Compound  Symmetry  Case  Method  Remark  Result
MoTaTe4  P-6m2  neutral Mo-on-Ta antisite, 24-atom cell  GGA-PBEsol  doubtful: the cells may differ in a second way, such as a distortion that only some of them made, so their differences needn't come from the stated change  density of states within about 0.4 eV of the Fermi level 0.352 states/eV per atom
In4B2P3As3  Cm  -  WC  -  density of states within about 0.4 eV of the Fermi level 0.048 states/eV per atom
TaWS2Se2  P3m1  iodine-for-selenium substitution (next to 3 W), 1 of 8 replaced  LAK  doubtful: the average over energy may be far from the value at the Fermi level itself, and can even change the other way  density of states within about 0.4 eV of the Fermi level 0.337 states/eV per atom
Ti2HfCN2  Imm2  Mn substituting for Ti (site 2 of 2), 1 in 10  GGA-PBEsol  -  density of states within about 0.4 eV of the Fermi level 0.376 states/eV per atom; spin polarisation near the Fermi level 6.19 %; net spin moment of the cell 2.862 μB; largest spin moment on one atom 2.571 μB
YAl2  Fd-3m  neutral Y vacancy, 24-atom cell  SCAN  -  density of states within about 0.4 eV of the Fermi level 0.426 states/eV per atom
HgIn2  I4/mmm  cadmium-for-indium substitution, with 5.56% cadmium  PBE+D3(BJ)  -  density of states within about 0.4 eV of the Fermi level 0.388 states/eV per atom
beta′-CuZn  -  iron-for-copper substitution, with 12.5% iron  GGA-PBEsol  -  density of states within about 0.4 eV of the Fermi level 0.263 states/eV per atom; spin polarisation near the Fermi level -17.15 %; net spin moment of the cell 1.965 μB; largest spin moment on one atom 2.110 μB
tantalum diselenide (TaSe2)  P63/mmc  -  SCAN  doubtful  density of states within about 0.4 eV of the Fermi level 0.625 states/eV per atom
HfNbMo2Co4Si4  Pm  -  LDA  doubtful: the average over energy may be far from the value at the Fermi level itself, and can even change the other way  density of states within about 0.4 eV of the Fermi level 0.604 states/eV per atom
LiPd7  Fm-3m  magnesium-for-lithium substitution, 1 of 4 replaced  GGA-PBEsol  doubtful  density of states within about 0.4 eV of the Fermi level 1.117 states/eV per atom
ordered Sn0.125Ge0.75Si0.125  P3m1  aluminum-for-tin substitution, 1 of 4 replaced  r2SCAN+rVV10  doubtful  density of states within about 0.4 eV of the Fermi level 0.075 states/eV per atom
ZrSi2  Cmcm  neutral Si vacancy (next to 2 Si and 6 Zr), 30-atom cell  WC  -  density of states within about 0.4 eV of the Fermi level 0.263 states/eV per atom
ordered Ba0.25Sr0.75  Fm-3m  -  GGA-PBE  -  density of states within about 0.4 eV of the Fermi level 1.433 states/eV per atom; shear modulus (Hill average) 5.93 GPa; Young's modulus (Hill average) 15.10 GPa; energy of mixing from Sr and Ba in the Im-3m structure 3.327 meV/atom; Poisson's ratio (Hill average) 0.273
E-phase TiNiSi  -  -  r²SCAN  -  density of states within about 0.4 eV of the Fermi level 0.474 states/eV per atom
MoSiC2  R3m  gallium-for-silicon substitution, 1 of 7 replaced  GGA-PBE  doubtful: the average over energy may be far from the value at the Fermi level itself, and can even change the other way  density of states within about 0.4 eV of the Fermi level 0.437 states/eV per atom
ZrPtSi2  Pmma  -  r²SCAN  -  density of states within about 0.4 eV of the Fermi level 0.486 states/eV per atom
half-Heusler LiAlGe  -  antimony-for-germanium substitution, 1 of 16 replaced  r²SCAN  -  density of states within about 0.4 eV of the Fermi level 0.091 states/eV per atom
Au2SiPSb  Amm2  -  GGA-PBE  -  density of states within about 0.4 eV of the Fermi level 0.388 states/eV per atom
Pd5CdSe  P4/mmm  cobalt-for-cadmium substitution, 1 of 4 replaced  GGA-PBE  -  density of states within about 0.4 eV of the Fermi level 0.565 states/eV per atom; spin polarisation near the Fermi level -28.55 %; net spin moment of the cell 3.108 μB; largest spin moment on one atom 2.265 μB
Si4Ge3Sn  Cm  -  rev-vdW-DF2  -  density of states within about 0.4 eV of the Fermi level 0.106 states/eV per atom
Zr3TaC4  Pm-3m  Hf substituting for Zr, 1 in 12  GGA-PBEsol  -  density of states within about 0.4 eV of the Fermi level 0.238 states/eV per atom
ThCr2Si2-type BaRu2As2  I4/mmm  Ge substituting for As, 1 in 10  GGA-PBEsol  -  density of states within about 0.4 eV of the Fermi level 0.416 states/eV per atom
Ti3IrSi4  Pm  -  GGA-PBEsol  -  density of states within about 0.4 eV of the Fermi level 0.572 states/eV per atom
MnFeNi  P3m1  -  revPBE  -  density of states within about 0.4 eV of the Fermi level 1.376 states/eV per atom